{"formula": "Ge7Si3", "sg": "R3m", "case": "+1.6% biaxial strain in the (10-10) plane, other dimensions held", "xc": "PET-OMat-S (machine-learned potential)", "strain energy Es [meV atom⁻¹]": 5.777, "mean biaxial stress (tension positive) [GPa]": 2.433}
{"formula": "tetragonal Si2W", "case": "(001) in-plane biaxial strain of -1.6%", "xc": "DFT (PBE)", "lattice constant a [Å]": 3.178, "lattice constant c [Å]": 7.917, "calculated density [g/cc]": 9.972, "avg. NN distance rNN [Å]": 2.603, "shortest center-to-vertex distance in the Si coordination polyhedron [Å]": 2.603, "distance from silicon to the furthest atom in its first coordination sphere [Å]": 2.645, "expt.": "unstrained Si2W (C11b, I4/mmm): a = 3.2, c = 7.81 Å; unstrained Si2W (tetragonal MoSi2 type, I4/mmm): density 9.88 g/cm³"}
{"formula": "zinc-blende AsGa", "xc": "PBEsol+D3", "Hill-averaged Poisson ratio": 0.249, "HV (empirical estimate) [GPa]": 6.457, "longitudinal sound velocity vl (polycrystalline) [km s⁻¹]": 4.926, "polycrystalline shear wave velocity [km s⁻¹]": 2.848, "Debye temperature from elastic constants [K]": 332.0, "expt.": "Poisson's ratio 0.29 (sphalerite), Knoop hardness 750 kgf/mm² (cubic, 298 K), longitudinal speed of sound 5.24 km/s, transverse speed of sound 3.35 km/s (300 K), Debye temperature 344 K (0 K)"}
{"formula": "Co-Ag-Cu compound CoAgCu", "sg": "P3m1", "case": "(0001) in-plane biaxial strain of -1.5%", "xc": "DFT (PBE)", "magnetic moment [Bohr magnetons per atom]": 0.00}